DFT results

| compound | symmetry | functional | result | measured |
|---|---|---|---|---|
| Y2S3 | P-3m1 | DFT (PBEsol) | E_form -2.1 eV/atom | Y2S3 (P21/m): formation enthalpy = -1180 kJ/mol (298 K) |
| Hg2SnPbP4 | I-4, no. 82 | vdW-DF-C09 | V/N 26 Å³/atom | - |